Simulation summary

## an O vacancy with added N near the interface of amorphous Al2O3 on amorphous InGaZnO4, 5.1 Å into the amorphous Al2O3 from interface 2
HSE06 results
remark: one site in one model; the defect moves or rebonds away from this site
intrinsic atomic orbital (IAO) charge of the N atom (charge state +3): -0.18 e